compound  space group  functional  elastic constant C44 [GPa]  Poisson's ratio (Hill average)  longitudinal speed of sound in a polycrystal [km/s]  transverse speed of sound in a polycrystal [km/s]  elastic Debye temperature [K]
hexagonal SrCu2Ga3  No. 191  PET-OMat-S (machine-learned potential)  42.93  0.269  4.151  2.332  294.1